DFT results

According to BEEF-vdW, rubidium hexafluorouranate(IV) [P-62m, no. 189] has a formation energy from the elements of -3.47 eV/atom.
At the PBEsol level, Ir3Al [I4/mcm] shows a formation energy from the elements of -0.34 eV/atom.
According to r²SCAN, intermetallic Hf5WCo4 [P4/mmm, no. 123] has a formation energy from the elements of -0.29 eV/atom.
At the HSE06 level, Mg2AgAlS4 (magnesium silver aluminum sulfide) [Ama2, no. 40] shows a formation energy from the elements of -1.19 eV/atom.
At the r²SCAN level, AlFeNi2C (aluminum iron nickel carbide) [P4/mmm, no. 123] shows a formation energy from the elements of -0.17 eV/atom.
At the PBEsol level, Zr3NbSb2As2 [P-6m2, no. 187] shows a formation energy from the elements of -0.87 eV/atom.
According to r²SCAN, NiSbO4 [I41md, no. 109] has a formation energy from the elements of -1.39 eV/atom.
At the PBEsol level, HfTi2C2 (hafnium titanium carbide) [P3m1, no. 156] shows a formation energy from the elements of -0.73 eV/atom.
At the MS1 level, Rb3BiAs6Se12 [P-3, no. 147] (remark: doubtful: it includes the strain energy of another functional's geometry) shows a formation energy from the elements of -0.48 eV/atom.
According to PBEsol, Mg5SnS5Se [Pm] has a formation energy from the elements of -1.24 eV/atom.
According to RPA@r2SCAN, PdTiNi2Ge2 [P-6m2] has a formation energy from the elements of -0.22 eV/atom.
At the WC level, Pt2VTeSe5 [Cm] shows a formation energy from the elements of -0.39 eV/atom.
According to LDA, Ag2HgSnS3Se [Pc, no. 7] (remark: doubtful: it includes the strain energy of another functional's geometry) has a formation energy from the elements of -0.20 eV/atom.
At the PET-MAD-S 1.6 (machine-learned potential) level, CsCdSbP2 [C2/m, no. 12] shows a formation energy from the elements of -0.30 eV/atom.
According to r2SCAN-L, MgRhSi2 (magnesium rhodium silicide) [P21/m, no. 11] (remark: doubtful: it includes the strain energy of another functional's geometry) has a formation energy from the elements of -0.39 eV/atom.
According to SevenNet-0 (machine-learned potential), PtRh4 [I4/m] has a formation energy from the elements of -0.02 eV/atom.
At the SOGGA level, Hf3Si4C7 [R3m, no. 160] (remark: doubtful: it includes the strain energy of another functional's geometry) shows a formation energy from the elements of -0.05 eV/atom.
At the RPA@r2SCAN level, Nb3CrAl2B2 (niobium chromium aluminum boride) [P3m1, no. 156] (remark: doubtful: it includes the strain energy of another functional's geometry) shows a formation energy from the elements of -0.36 eV/atom.
According to HSE06, Mo5CrN6 (molybdenum chromium nitride) [C2/m, no. 12] has a formation energy from the elements of -0.22 eV/atom.
According to PBEsol, Pb7Se3Te4 [R-3m, no. 166] (R-3m ordering, 29% unlike pairs) has a formation energy from the elements of -0.44 eV/atom.
According to HSE06, LiPt4PdSb (lithium platinum palladium antimonide) [P4/mmm, no. 123] (remark: doubtful: it includes the strain energy of another functional's geometry) has a formation energy from the elements of -0.48 eV/atom.
At the LDA level, zinc metastannate [R32, no. 155] shows a formation energy from the elements of -1.94 eV/atom.
According to RPA@r2SCAN, LaYAl2 [Amm2] (remark: doubtful: it includes the strain energy of another functional's geometry) has a formation energy from the elements of -0.42 eV/atom.
At the MACE-MPA-0+D3(BJ) (machine-learned potential) level, BaAl2SnO6 (barium aluminum tin oxide) [R-3, no. 148] shows a formation energy from the elements of -2.79 eV/atom.